DFT results

At the r2SCAN meta-GGA level, V3FeS6 [No. 182] shows a mean Fe Bader volume of 10.3 Å^3, a mean V Bader volume of 9.2 Å^3 and a mean S Bader volume of 20.7 Å^3.
According to r2SCAN meta-GGA, Zr6BSb2 [No. 189] has a mean Zr Bader volume of 17.8 Å^3, a mean B Bader volume of 17.8 Å^3 and a mean Sb Bader volume of 30.4 Å^3.
According to r2SCAN meta-GGA, MoNdO4Br [No. 2] has a mean Nd Bader volume of 16.9 Å^3, a mean Mo Bader volume of 11.0 Å^3, a mean O Bader volume of 16.7 Å^3 and a mean Br Bader volume of 37.6 Å^3.
According to r2SCAN meta-GGA, Sc2SiS [No. 63] has a mean Sc Bader volume of 11.2 Å^3, a mean Si Bader volume of 24.0 Å^3 and a mean S Bader volume of 25.3 Å^3.
At the r2SCAN meta-GGA level, NbYCa2O6 [No. 7] shows a mean Ca Bader volume of 11.6 Å^3, a mean Y Bader volume of 12.7 Å^3, a mean Nb Bader volume of 8.8 Å^3 and a mean O Bader volume of 14.3 Å^3.
According to r2SCAN meta-GGA, Ag2Co2La5 [No. 64] has a mean La Bader volume of 25.2 Å^3, a mean Co Bader volume of 22.8 Å^3 and a mean Ag Bader volume of 33.7 Å^3.
According to r2SCAN meta-GGA, Co4FeMn5 [No. 123] has a mean Mn Bader volume of 10.9 Å^3, a mean Fe Bader volume of 13.1 Å^3 and a mean Co Bader volume of 12.7 Å^3.
According to r2SCAN+U, Ni2Pd3O8 [C2/m] has a mean Ni Bader volume of 9.8 Å^3, a mean Pd Bader volume of 10.8 Å^3 and a mean O Bader volume of 11.3 Å^3.
At the r2SCAN+rVV10 level, C12H18N4 [No. 14] shows a mean C Bader volume of 10.5 Å^3, a mean H Bader volume of 6.6 Å^3 and a mean N Bader volume of 10.0 Å^3.
According to r2SCAN meta-GGA, NiMn2Si [No. 119] has a mean Mn Bader volume of 10.8 Å^3, a mean Ni Bader volume of 12.1 Å^3 and a mean Si Bader volume of 14.4 Å^3.
According to r2SCAN meta-GGA, InVO8Se2 [No. 6] has a mean In Bader volume of 11.7 Å^3, a mean V Bader volume of 7.0 Å^3, a mean Se Bader volume of 15.2 Å^3 and a mean O Bader volume of 14.9 Å^3.
According to r2SCAN meta-GGA, TbP5O14 [P21/c] has a mean Tb Bader volume of 13.6 Å^3, a mean P Bader volume of 2.9 Å^3 and a mean O Bader volume of 15.6 Å^3.
According to r2SCAN+rVV10, CrSeBr [No. 59] has a mean Cr Bader volume of 10.5 Å^3, a mean Se Bader volume of 26.7 Å^3 and a mean Br Bader volume of 33.6 Å^3.
At the r2SCAN meta-GGA level, InNi2Ti2 [No. 127] shows a mean Ti Bader volume of 10.3 Å^3, a mean Ni Bader volume of 16.4 Å^3 and a mean In Bader volume of 20.3 Å^3.
At the r2SCAN meta-GGA level, Mg2Sr4Ba5 [No. 55] shows a mean Ba Bader volume of 47.9 Å^3, a mean Sr Bader volume of 59.8 Å^3 and a mean Mg Bader volume of 63.7 Å^3.
According to r2SCAN meta-GGA, K3C2O6 [No. 58] has a mean K Bader volume of 20.4 Å^3, a mean C Bader volume of 3.2 Å^3 and a mean O Bader volume of 18.4 Å^3.
According to r2SCAN+rVV10, Ge5Te4S [No. 44] has a mean Ge Bader volume of 20.3 Å^3, a mean Te Bader volume of 32.4 Å^3 and a mean S Bader volume of 27.0 Å^3.
At the r2SCAN+rVV10 level, SeBr2 [No. 227] shows a mean Se Bader volume of 26.4 Å^3 and a mean Br Bader volume of 36.9 Å^3.
According to r2SCAN meta-GGA, Pt6PdNi5 [No. 65] has a mean Ni Bader volume of 10.0 Å^3, a mean Pd Bader volume of 13.9 Å^3 and a mean Pt Bader volume of 16.4 Å^3.
According to r2SCAN meta-GGA, LaIr3Si2 [P6/mmm] has a mean La Bader volume of 19.5 Å^3, a mean Ir Bader volume of 20.4 Å^3 and a mean Si Bader volume of 10.1 Å^3.
At the r2SCAN+rVV10 level, SrSb3Se6 [No. 11] shows a mean Sr Bader volume of 18.8 Å^3, a mean Sb Bader volume of 22.5 Å^3 and a mean Se Bader volume of 32.3 Å^3.
At the r2SCAN meta-GGA level, clinoenstatite (MgSiO3) [P21/c] shows a mean Mg Bader volume of 4.7 Å^3, a mean Si Bader volume of 2.8 Å^3 and a mean O Bader volume of 14.8 Å^3.
According to r2SCAN meta-GGA, Ir6Ca4O19 [No. 197] has a mean Ca Bader volume of 13.2 Å^3, a mean Ir Bader volume of 11.0 Å^3 and a mean O Bader volume of 13.3 Å^3.
According to r2SCAN meta-GGA, Ga4PdRhY2 [No. 38] has a mean Y Bader volume of 15.3 Å^3, a mean Rh Bader volume of 22.0 Å^3, a mean Pd Bader volume of 21.5 Å^3 and a mean Ga Bader volume of 17.9 Å^3.
At the r2SCAN meta-GGA level, K4AuBi [C2/c] shows a mean K Bader volume of 27.0 Å^3, a mean Au Bader volume of 44.6 Å^3 and a mean Bi Bader volume of 89.6 Å^3.
According to r2SCAN meta-GGA, Zr2Pd2AlBi [I-42d] has a mean Zr Bader volume of 15.8 Å^3, a mean Pd Bader volume of 27.1 Å^3, a mean Al Bader volume of 12.7 Å^3 and a mean Bi Bader volume of 29.0 Å^3.
At the r2SCAN meta-GGA level, RhMoTiZr [No. 99] shows a mean Zr Bader volume of 13.7 Å^3, a mean Ti Bader volume of 10.4 Å^3, a mean Mo Bader volume of 20.9 Å^3 and a mean Rh Bader volume of 21.5 Å^3.
At the r2SCAN meta-GGA level, BiLaBa2O6 [No. 225] shows a mean Ba Bader volume of 25.4 Å^3, a mean La Bader volume of 17.2 Å^3, a mean Bi Bader volume of 12.1 Å^3 and a mean O Bader volume of 15.5 Å^3.
According to r2SCAN meta-GGA, Sn4La3Ca2 [No. 14] has a mean Ca Bader volume of 17.9 Å^3, a mean La Bader volume of 26.4 Å^3 and a mean Sn Bader volume of 46.6 Å^3.
According to r2SCAN+U, Ag6NpCl12 [R-3] has a mean Ag Bader volume of 19.9 Å^3, a mean Np Bader volume of 18.4 Å^3 and a mean Cl Bader volume of 28.4 Å^3.
According to r2SCAN meta-GGA, Mg2PdSi [P63/mmc] has a mean Mg Bader volume of 6.5 Å^3, a mean Pd Bader volume of 32.2 Å^3 and a mean Si Bader volume of 23.2 Å^3.
At the r2SCAN meta-GGA level, IrGd2O6 [No. 19] shows a mean Gd Bader volume of 14.6 Å^3, a mean Ir Bader volume of 10.6 Å^3 and a mean O Bader volume of 13.5 Å^3.